First-principles data

orthorhombic Sn2CuAu (Imm2, #44); LDA; density of electronic states g(E) within roughly 0.2 eV on either side of the Fermi level 0.310 states/eV per atom
tetragonal Al2NiRu (P4/mmm, #123); PBE; density of electronic states g(E) within roughly 0.2 eV on either side of the Fermi level 0.348 states/eV per atom; mean magnitude of the group velocity on the Fermi surface 5.325 10⁵ m/s
bcc elemental iron (Im-3m, #229), (111) facet, 4.9 Å film; PBE (remark: doubtful); density of electronic states g(E) within roughly 0.2 eV on either side of the Fermi level 1.182 states/eV per atom
trigonal GaNbC2 (P-3m1, #164); PBEsol; density of electronic states g(E) within roughly 0.2 eV on either side of the Fermi level 0.122 states/eV per atom
AuSn2 (Pbca), (100) surface, 7.1 Å film; r2SCAN; density of electronic states g(E) within roughly 0.2 eV on either side of the Fermi level 0.424 states/eV per atom
tetragonal AlCoRhTi (P4mm, #99), (110) facet, 4.2 Å film; revPBE; density of electronic states g(E) within roughly 0.2 eV on either side of the Fermi level 0.724 states/eV per atom
monteponite (cadmium monoxide), (001) facet, 9.4 Å film; LDA; density of electronic states g(E) within roughly 0.2 eV on either side of the Fermi level 0.059 states/eV per atom
orthorhombic GaNiPdAs (Pmn2_1, #31), (010) facet, 16.9 Å film; r2SCAN; density of electronic states g(E) within roughly 0.2 eV on either side of the Fermi level 0.428 states/eV per atom